First-principles data

| compound | space group | case | method | remark | result |
|---|---|---|---|---|---|
| 4H-SiC | P6$_3$mc | O$_{i}$–N$_{C}$ complex, 4H, k site of the C sublattice, charge state 0 with S = 1/2, near-Cs symmetry | r2SCAN on HSE06 geometries | this charge is never the stable one | total carbon spin population 0.27 electrons; total nitrogen spin population 0.06 electrons; total oxygen spin population 0.01 electrons; total silicon spin population 0.67 electrons |
| low quartz (SiO$_2$) | - | Sn$_{Si}$–C$_{O}$ complex, q = -1, S = 1/2, approximately C1 symmetry | r2SCAN on HSE06 geometries | - | total carbon spin population 0.83 electrons; total oxygen spin population 0.11 electrons; total silicon spin population 0.04 electrons; total tin spin population 0.03 electrons |